First-principles data

We ran SevenNet-l3i5 (machine-learned potential) on orthorhombic Ag2SbOF5 (space group Imm2) and found that its E_form is -1.6 eV per atom.
We ran DFT (r2SCAN) on MoGa2Al (space group I4/mmm) and found that its E_form is -0.1 eV per atom.